near-interface Si dangling bond (back-bonds: 2 Si, 1 O) + F, Hf₀.₅Zr₀.₅O₂/SiO₂/Si(001), d = 0.5 Å into Si, interface 4: lower Si(001)/SiO₂ / HISS (remark: one site in one model; the site was built around H, so may be tight; a lower structure may be missing; not checked against measurements) / F binding energy at fixed charge state q = 0 (free-atom reference, positive = bound): 6.35 eV / energy required to remove F as a free atom with E_F at the top of the Si valence band: 5.99 eV / binding energy referenced to a single F atom in vacuum (Fermi level midway between the Si VBM and CBM, positive for exothermic binding): 6.35 eV / fluorine binding energy referenced to the free atom for a Fermi level at the silicon conduction band edge (positive when bound): 6.35 eV
wurtzite-phase AlN (0001) layer between two grounded Ru (0001) contacts, 8 cation planes thick, hcp Ru strained to fit the film, abrupt single-domain model, with 2/3 N added for each outermost cation at its top interface, polarized away from the top interface, at the interface that the polarization points away from / r²SCAN+rVV10 (remark: not checked against measurements) / areal density of N-N bonds: 8.0 per nm² / shortest length of N-N bonds: 1.42 Å / mean length of N-N bonds: 1.44 Å
ordered In₀.₁₂₅Al₀.₈₇₅N [Cm], P dopant on an Al site, ordered compound, not a random alloy, Wyckoff site 2a, 4 × N at d_avg = 1.91 Å / HSE06 (remark: a charge may not be stable; the host's gap may be too narrow) / E(2−/0) - E_VBM: 4.28 eV / E_CBM - E(2−/0): 0.26 eV
gas-phase reaction MnCp(CO)2(NMe3) → MnCp(CO)(NMe3) + CO / ωB97M-V//PBE0-D3(BJ) (remark: this method missed its lab check; unsure, as CCSD(T) disagrees; a ground state's spin is unsure) / ΔG (700 K, 1 bar): 5 kJ mol⁻¹
HfZrO4 [Pc], Al on Zr's site next to W on Hf's site, polar orthorhombic phase, Hf and Zr in alternate (001) planes, charge -1, spin 1, about C1 symmetry, nucleus: O with 1 W at 2.10 Å, 2 Zr at 2.15 to 2.27 Å and 1 Hf at 2.25 Å, 2.1 Å from the atom with the most spin / HSE06 / principal component of A(¹⁷O) with the smallest absolute value: 0.28 MHz / intermediate-magnitude principal value of the ¹⁷O hyperfine tensor: -1.71 MHz / ¹⁷O principal hyperfine coupling constant (largest in magnitude): 5.10 MHz / core contribution to the ¹⁷O Fermi contact term: 1.33 MHz
Mg at the Σ5 (001) twist grain boundary in fcc Ir, one solute atom per 0.74 nm² / RPBE (remark: only its sign in r2SCAN was checked against measurements) / Rice-Wang change in work of separation per solute atom, solute left in its as-cleaved position (negative if embrittling): -0.32 eV
amorphous SiO2 with 1.4 free OH per nm², etch step (*O)3SiF + HF(g) + H2O(g) → (*O)2SiF2 + *OH + H2O(g) (HF breaking the Si-O back bond, with H2O as the proton's relay), at the Si that starts bonded to F at 1.58, O at 1.63, O at 1.63 and O at 1.65 Å, whose 1.65 Å bond breaks, 1.45 nm² cell / r²SCAN+rVV10 (remark: one patch of a glass that a learned potential made; one site of one small amorphous model; other bonds change too; the surface is metastable, as it has a lower form) / highest occupied energy level of the slab relative to vacuum after the reaction step and removal of any gaseous product: -7.83 eV / lowest unoccupied eigenvalue of the reacted slab, referenced to the vacuum level, with no gas-phase products present: -1.99 eV / post-reaction outward dipole of the simulation cell minus that of the pre-reaction surface (any gas-phase product excluded): -0.03 e Å
the reaction Ti(N(CH3)2)2Cl2* → Ti(N(CH3)2)2Cl* + Cl* on Al-terminated γ-TiAl(110) precovered with 7.3 Cl per nm², 1.37 nm² cell / rev-vdW-DF2 (remark: the layer has a lower arrangement that the search missed; the saddle has no imaginary mode on a rigid slab; the surface itself rearranges; counts from the reactant's rearranged layer; the top may be too high, as its layer is in a higher form than the reactant's; the search may have missed a lower arrangement of the layer; may include a further rebuilding of the surface; the layer is metastable) / d_TS(Ti-Cl), breaking bond: 3.55 Å / net Bader charge of the adsorbate at the transition state: -1.64 e / zero-point energy contribution to the forward activation barrier: 0.09 eV
TaAs [I4₁md], isolated 0.59 nm thick (001) slab, asymmetric slab of 4 atomic layers, ordered F adlayer (8.4 atoms/nm²) on the Ta-terminated top surface, 300 K, transport along the higher-conductivity in-plane <100> direction / RPBE on rescaled r²SCAN geometries (remark: not checked against measurements) / width-normalized ballistic conductance: 4.43 G₀/nm / ballistic conductance per unit cross-sectional area: 0.580 ×10¹⁵ S/m² / specific ballistic conductance (G/A) divided by its bulk value: 14.3 / bulk-normalized conductivity (CRTA, same τ as bulk): 11.4 / ballistic conductance normalised by that of the bare film for the same transport direction: 0.943
Rh in place of one Co atom 0.2 Å below the Al/Co-terminated CoAl(110) surface / r²SCAN+rVV10 on rescaled rev-vdW-DF2 geometries (remark: the same calculation in rev-vdW-DF2 missed its lab check on pure metals; the slab may have a lower magnetic state) / Rh-on-Co substitutional formation energy E_form with chemical potentials from the elemental solids (Co ferromagnetic): -1.42 eV / solute segregation energy (zero at the corresponding site 4.1 Å deep, negative where this site is more stable): -0.43 eV
wurtzite ZnO [P63mc], interstitial N, charge +1, 2 unpaired electrons, no free-carrier scattering, averaged over directions / HSE06 (partly with r²SCAN force constants) + T-matrix and Boltzmann transport (remark: the same calculation in r2SCAN missed its lab check on dopants that give free carriers; the defect's scattering is probably a little low; leaves out scattering by the defect's spin or reorientation; from a small supercell, whose images affect the defect strongly) / defect density required to reduce the lattice thermal conductivity by 10% at 300 K: 2.7e+19 per cm³ / defect density required to reduce the lattice thermal conductivity by 50% at 300 K: 4.5e+20 per cm³
a Ge dangling bond (backed by three O) near the interface of GeO2 on Ge(111), 5.9 Å into the amorphous GeO2 from interface 2, Fermi level at the VBM of Ge, against H2 molecules / HSE06 (remark: one site in one model; not checked against measurements) / formation energy relative to the H-passivated site (q = 0): 1.35 eV / formation energy relative to the H-passivated site (q = -1): 1.85 eV